Calculated properties

| formula | space group | system | theory | remark | result |
|---|---|---|---|---|---|
| titanium iridium oxide (Ti3IrO) | I4/mcm | substitutional antimony on the iridium site (Sb(Ir)), substituted fraction x = 1/8 | r2SCAN+rVV10 | - | substitution energy 1.3 eV |
| barium strontium tin sulfide (Ba2Sr3SnS6) | C2 | - | PET-MAD-S 1.6 (machine-learned potential) | - | formation energy -2.1 eV per atom |
| BaSrCu2O8 | P1 | - | PBEsol | doubtful: it relaxed to a cell whose proportions differ from the given one's by over 8% | formation energy -1.2 eV per atom |
| WSSe | Pnnm | freestanding sheet, 2 layers thick | HSE06+D3 | - | electron affinity 3.5 eV |
| iridium yttrium bismuth oxide (Ir4YBiO12) | C2/m | - | MACE-MPA-0 (machine-learned potential) | - | formation energy -1.3 eV per atom |
| Co-Ni-Cu compound Co2Ni2Cu | P-3m1 | (10-10) facet, 8.5 Å thick film | PBEsol | - | calculated band gap 0.0 eV |
| Ta-Mo compound Ta3Mo | P21/m | (0 0 1) facet, 11.0 Å thick film | r2SCAN | - | work function 4.0 eV |
| ordered GaP0.5Sb0.5 | P1 | neutral antimony vacancy defect (Vac(Sb)) (site 2 of 3), pure-element reservoirs, 24-atom supercell | r2SCAN | - | formation energy 2.6 eV |
| RbICl | P-1 | (1 0 0) facet, 4.6 Å thick film | LDA | - | ionization energy 5.6 eV |
| P4N3Cl11 | R3 | substitutional silicon on the nitrogen site (Si(N)), substituted fraction x = 1/6 | r2SCAN | doubtful | substitution energy 3.2 eV |
| Mg2NiO3 | P-3m1 | (11-20) surface, 7.5 Å film | MACE-MPA-0 (machine-learned potential) | - | surface energy 2.0 J/m² |
| Eu-Cd-Sn compound EuCdSn | P63mc | (10-10) facet, 8.5 Å thick film | PBEsol | - | work function 4.3 eV |